Simulation summary

According to rev-vdW-DF2, ZrCl₄ adsorbed on the clean W(110) surface (adsorbed without dissociation, 0.88/nm²) (remark: partly dissociated, with a bond stretched by over 18%) has a min. d(Zr–W), adsorbate Zr to surface W of 2.75 angstrom.